Calculated properties

CsPaV2O7 in P4/mmm was studied in r2SCAN, where its effective mass of electrons in the (001) plane equals 4.6 m₀.
Rb$_2$HgMnBr$_6$ in C2/m was studied in r2SCAN+U+rVV10, where its electron m* (∥ b) equals 0.35 m₀, its electron effective mass at 2° from the a axis equals 0.37 m₀ and its electron effective mass m$_e$* at 2° from the (001) normal equals 0.41 m₀.
MnGa$_2$Cl$_8$ in C2/m was studied in r2SCAN+U+rVV10, where its m$_e$* at 8° from the (100) plane normal equals 0.53 m₀, its effective mass m$_n$* for electrons 8° away from the c axis equals 0.77 m₀ and its electron m* (∥ b) equals 0.82 m₀.
Bi$_2$NiTcO$_6$ in P2$_1$/c was studied in r2SCAN+U, where its m$_e$* at 15° from the (100) plane normal equals 0.59 m₀, its electron m* (∥ b) equals 0.80 m₀ and its effective mass m$_n$* for electrons 15° away from the c axis equals 1.1 m₀.
Within r2SCAN, Mg$_4$GeS$_6$ in Cc is found to have a m$_e$* at 17° from the (100) plane normal of 0.34 m₀, an effective mass m$_n$* for electrons 17° away from the c axis of 0.36 m₀ and an electron m* (∥ b) of 0.37 m₀.
Within r2SCAN, LiCa$_2$IO$_6$ in R-3 is found to have an effective mass of electrons in the (001) plane of 1.2 m₀ and a m$_e$* along c of 0.69 m₀.
Within r2SCAN+rVV10, GdH$_2$Cl in R-3m is found to have an effective mass of electrons in the (001) plane of 2.8 m₀ and a m$_e$* along c of 49 m₀.
In$_2$Se$_5$ in C2/c was studied in r2SCAN+rVV10, where its electron effective mass along the a axis equals 0.23 m₀, its electron m* (∥ b) equals 0.67 m₀ and its electron effective mass perpendicular to the ab plane equals 0.76 m₀.